DFT results

compound & theory & remark & result \\
\hline
film of tetragonal YSi2(001) on Cu(100), lattice match 2 & r2SCAN+rVV10 & - & work of separation 2.82 J/m²; shortest distance across the interface 2.26 Å; work function difference (YSi2 minus Cu) 0.0393 eV \\
film of cubic La2O3(110) on CuGaS2(101) & r2SCAN+rVV10 & - & work of separation 1.18 J/m²; shortest distance across the interface 1.81 Å; interfacial dipole energy -2.68 eV \\
film of Zr2Se(100) on Cr2AlC(0001) & r2SCAN+rVV10 & - & work of separation 3.10 J/m²; shortest distance across the interface 2.26 Å; work function difference (Zr2Se minus Cr2AlC) -0.824 eV \\
film of Y5Ge3(10-10) on Hf3Si2(110) & r2SCAN+rVV10 & - & work of separation 3.28 J/m²; shortest distance across the interface 2.57 Å; work function difference (Y5Ge3 minus Hf3Si2) -1.37 eV \\
film of Sc2C(0001) on BaAl2O4(0001) & r2SCAN+rVV10 & this method failed a lab check: work of separation & work of separation 1.90 J/m² \\
film of Au(100) on Na3AgO2(110) & r2SCAN+rVV10 & this method failed a lab check: work of separation & work of separation 1.11 J/m² \\
I4/mmm Gd2BiO2(001) on Pm-3m ScAl3(100), fit 2 & r2SCAN+rVV10 & - & work of separation 2.29 J/m²; shortest distance across the interface 3.08 Å; work function difference (Gd2BiO2 minus ScAl3) -0.356 eV \\
film of Si2CN4(100) on BAs(110) & r2SCAN+rVV10 & - & work of separation 1.32 J/m²; shortest distance across the interface 1.57 Å; interfacial dipole energy -0.205 eV \\
film of Ta2Ni(110) on hexagonal CdS(0001)A & r2SCAN+rVV10 & this method failed a lab check: work of separation & work of separation 2.73 J/m² \\
Pm-3m NdB6(111) on Fm-3m Al(111), fit 3 & r2SCAN+rVV10 & - & work of separation 1.95 J/m²; shortest distance across the interface 2.30 Å; work function difference (NdB6 minus Al) 0.177 eV \\
film of In(110) on YB4(001) & r2SCAN+rVV10 & - & work of separation 1.98 J/m²; shortest distance across the interface 2.51 Å; work function difference (In minus YB4) 0.787 eV \\
Zn(0001) on TaC(110) & r2SCAN+rVV10 & - & work of separation 2.66 J/m²; work of adhesion (capped at twice the metal surface energy) 1.15 J/m²; contact angle 0 deg; interfacial separation 2.12 Å \\
film of CaO(100) on RuSb2(101) & r2SCAN+rVV10 & - & work of separation 0.777 J/m²; shortest distance across the interface 2.24 Å; interfacial dipole energy -2.05 eV \\
film of Rh(100) on Bi2TeO6(010) & r2SCAN+rVV10 & this method failed a lab check: work of separation & work of separation 2.13 J/m² \\
film of tetragonal YSi2(001) on CuScS2(11-20) & r2SCAN+rVV10 & this method failed a lab check: work of separation & work of separation 1.15 J/m² \\
Pm-3m TlCl(110) on P63/mmc MoTe2(0001), fit 2 & r2SCAN+rVV10 & - & work of separation 0.355 J/m²; shortest distance across the interface 3.69 Å; interfacial dipole energy 0.166 eV \\
Fm-3m NaBr(100) on C2/c Li3TaO4(001) & r2SCAN+rVV10 & - & work of separation 0.516 J/m²; shortest distance across the interface 2.38 Å; interfacial dipole energy 0.218 eV \\
film of BaAg2(011) on CuAu3(111) & r2SCAN+rVV10 & - & work of separation 1.78 J/m²; shortest distance across the interface 2.64 Å; work function difference (BaAg2 minus CuAu3) -2.81 eV \\
film of LaSe(100) on TiPtSn(110), lattice match 2 & r2SCAN+rVV10 & this method failed a lab check: work of separation & work of separation 1.89 J/m² \\
film of Ag2SO4(011) on CuGaSe2(110) & r2SCAN+rVV10 & - & work of separation 0.919 J/m²; shortest distance across the interface 1.94 Å; interfacial dipole energy -0.289 eV \\
film of BaH2(001) on K2SnCl6(111) & r2SCAN+rVV10 & - & work of separation 0.367 J/m²; shortest distance across the interface 2.60 Å; interfacial dipole energy -0.334 eV \\
film of Ti5Al2C3(0001) on Nb(110), lattice match 3 & r2SCAN+rVV10 & - & work of separation 4.29 J/m²; shortest distance across the interface 2.90 Å; work function difference (Ti5Al2C3 minus Nb) -0.00165 eV \\
film of Ag(111) on cubic ZnS(110), lattice match 3 & r2SCAN+rVV10 & this method failed a lab check: work of separation & work of separation 0.790 J/m² \\
film of Mg(0001) on LaTaO4(100) & r2SCAN+rVV10 & this method failed a lab check: work of separation & work of separation 0.669 J/m² \\
film of NiSi2(110) on InSb(110) & r2SCAN+rVV10 & this method failed a lab check: work of separation & work of separation 0.929 J/m² \\
I4/mmm SrO2(001) on Pbcn MgTe2O5(001) & r2SCAN+rVV10 & - & work of separation 0.238 J/m²; shortest distance across the interface 2.44 Å; interfacial dipole energy -0.0355 eV \\
P4/nmm SrHCl(001) on F-43m InP(100) & r2SCAN+rVV10 & - & work of separation 0.579 J/m²; shortest distance across the interface 2.89 Å; interfacial dipole energy -0.279 eV \\
film of cubic CdS(110) on Rb2O(111) & r2SCAN+rVV10 & - & work of separation 0.319 J/m²; shortest distance across the interface 3.32 Å; interfacial dipole energy 2.63 eV \\
Cr(110) on ZrSiO4(100) (zircon structure) & r2SCAN+rVV10 & this method failed a lab check: a work of adhesion's change between two substrates & work of separation 1.42 J/m² \\
Fm-3m Au(111) on P6322 BaAl2O4(0001) & r2SCAN+rVV10 & this method failed a lab check: work of separation & work of separation 0.999 J/m² \\
Pnma SrH2(011) on Pnma LaAsTe(001), fit 3 & r2SCAN+rVV10 & - & work of separation 1.15 J/m²; shortest distance across the interface 2.21 Å; interfacial dipole energy -0.397 eV \\
Au(111) on ZnGa2O4(001) & r2SCAN+rVV10 & this method failed a lab check: a work of adhesion's change between two substrates & work of separation 0.950 J/m²; work of adhesion (capped at twice the metal surface energy) 0.952 J/m²; contact angle 103 deg \\